r2SCAN run on AgZn2GaSe4 (I-42m) finished: energy of formation = -0.69 eV per atom
r2SCAN+rVV10 run on MgGa2Si2As4 (C2/m) finished: energy of formation = -0.29 eV per atom
r2SCAN run on Fe13Ga3 (Amm2) finished: energy of formation = -0.08 eV per atom
r2SCAN run on Bi2Re2O7 (Fd-3m) finished: energy of formation = -1.41 eV per atom
r2SCAN run on Li2Rh3As (R-3m) finished: energy of formation = -0.31 eV per atom
HSE06 run on GeBO3 (R-3) finished: energy of formation = -1.86 eV per atom
r2SCAN run on Ba3Zn7O10 (Pnnm) finished: energy of formation = -1.97 eV per atom
r2SCAN+rVV10 run on BiGe2O6 (P-31m) finished: energy of formation = -1.63 eV per atom
r2SCAN+U run on Ag2Zn2Fe(PO4)3 (C2/c) finished: energy of formation = -1.97 eV per atom
r2SCAN run on Hf6Po2S (P-3m1) finished: energy of formation = -0.47 eV per atom
rev-vdW-DF2 run on ZrMo4O14 (P-1) finished: energy of formation = -2.26 eV per atom
r2SCAN run on M-SmTaO4 finished: energy of formation = -3.53 eV per atom
r2SCAN+rVV10 run on Be2(NH3)B2N2F4 (R3) finished: energy of formation = -2.02 eV per atom
r2SCAN run on ZnZrTa2O8 (P-1) finished: energy of formation = -2.96 eV per atom
r2SCAN run on InS (C2/m) finished: energy of formation = -0.69 eV per atom [observed: InS (Pnnm): formation enthalpy = -33 kcal/mol, or -0.716 eV/atom (298 K)]
r2SCAN run on SrZnAl3 (I4mm) finished: energy of formation = -0.32 eV per atom